According to r2SCAN, an NbOI2-type monolayer of TiOBr2 (relaxed from a polar start) (remark: the same calculation in r2SCAN+rVV10 missed its lab check) has a metal off-centering along the M–O chain direction of 0.198 Å.